Computed values

optB88-vdW gives the (001) surface of RhSn (space group P213) (5.1 Å film) a work function φ of 4.61 eV. LDA predicts that InAl2AsSb2 (100) (space group I-4m2, no. 119) (6.4 Å thick layer) has a work function φ of 4.89 eV.